Formula; Theory; Result
P-62m TaN(10-11) on F-43m BeSe(110); r²SCAN+rVV10; "shortest distance across 1.62 Å; interface dipole -0.197 eV"
Cmc21 SrBi2Ta2O9(100) on Fd-3m C(100); r²SCAN+rVV10; shortest distance across 1.23 Å
P21/c MoO2(010) on Pcca BiGaO3(010); r²SCAN+rVV10; "shortest distance across 3.05 Å; interface dipole 0.0492 eV"
film of CoSn2(110) on ZnSiO3(100); r²SCAN+rVV10; "shortest distance across 2.23 Å; interface dipole 0.498 eV"
R-3m NaHF2(01-12) on Ia-3d Y3Al5O12(110); r²SCAN+rVV10; shortest distance across 0.964 Å
I4mm Pb2ZrTiO6(110) [perovskite (100)] on Fd-3m C(100); r²SCAN+rVV10; shortest distance across 1.43 Å
Cmcm Zr3AlN(010) on F-43m ZnS(110); r²SCAN+rVV10; "shortest distance across 2.60 Å; interface dipole -0.483 eV"
film of FePt(001) on CaZrO3(100); r²SCAN+rVV10; "shortest distance across 1.95 Å; interface dipole 1.29 eV"
film of hexagonal NbN(10-10) on KTaO3(100); r²SCAN+rVV10; "shortest distance across 1.89 Å; interface dipole 3.54 eV"
film of cubic C(110) on SiC(110) (F-43m); r²SCAN+rVV10; shortest distance across 1.54 Å
P6/mmm YCu5(0001) on Fm-3m HfB12(111); r²SCAN+rVV10; shortest distance across 2.23 Å
film of TaS2(0001) on SrS(100); r²SCAN+rVV10; "shortest distance across 3.29 Å; interface dipole 1.44 eV"
P63/mmc Ti(0001) on Fm-3m CeO2(111); r²SCAN+rVV10; "shortest distance across 1.98 Å; interface dipole 0.303 eV"
I4/mmm In(001) on Fm-3m KBr(100); r²SCAN+rVV10; "shortest distance across 4.07 Å; interface dipole 0.550 eV"
film of Ti(0001) on KI(100); r²SCAN+rVV10; "shortest distance across 2.99 Å; interface dipole 2.69 eV"
film of Ti2AlC(0001) on c-BN(111)B, fit 3; r²SCAN+rVV10; "shortest distance across 2.07 Å; interface dipole -0.590 eV"
film of Ru(10-11) on LiTaO3(11-20); r²SCAN+rVV10; "shortest distance across 1.99 Å; interface dipole 0.370 eV"
film of Sb(0001) on CaCO3(0001); r²SCAN+rVV10; "shortest distance across 2.84 Å; interface dipole 0.190 eV"
Pnma Cr3C(010) on P63mc AlN(10-10); r²SCAN+rVV10; "shortest distance across 1.89 Å; interface dipole 0.720 eV"
P63/mmc Ti(0001) on Pnma PbBr2(001); r²SCAN+rVV10; "shortest distance across 2.54 Å; interface dipole 0.668 eV"
film of TaNi3(100) on AlSb(111)B, fit 3; r²SCAN+rVV10; "shortest distance across 2.32 Å; interface dipole -0.0734 eV"
film of NaBr(100) on Ba2BiSbO6(01-12); r²SCAN+rVV10; shortest distance across 2.25 Å
film of FeAl3Si2(110) on Si2N2O(010); r²SCAN+rVV10; "shortest distance across 1.86 Å; interface dipole -0.694 eV"
film of Cu(100) on rhombohedral CuAlO2(01-12); r²SCAN+rVV10; "shortest distance across 2.07 Å; interface dipole 0.473 eV"